First-principles data

β-phase ZrF4(100), top Zr atom (originally bonded to 6 F) carrying 3 tfac (the surface has 3 F fewer; tfac = trifluoroacetylacetonate), lateral cell area of 1.54 nm² by r²SCAN+rVV10 (remark: a state may be metastable; crowded by its periodic images) -> Bader partial charge on the zirconium atom 2.92 e, Σq_Bader over the ligands -1.90 e, outward atomic displacement of Zr 0.12 Å, shortest zirconium–surface bond length 2.10 Å, number of surface bonds retained by the Zr atom 5
amorphous ZrF4, top Zr atom (originally bonded to 6 F) carrying 4 acac (the surface has 4 F fewer), 1.39 nm² cell by r²SCAN+rVV10 (remark: a state may be metastable; crowded by its periodic images; one site of one small amorphous model) -> Bader partial charge on the zirconium atom 2.82 e, Σq_Bader over the ligands -2.45 e, outward atomic displacement of Zr 0.98 Å, shortest zirconium–surface bond length 2.10 Å, number of surface bonds retained by the Zr atom 2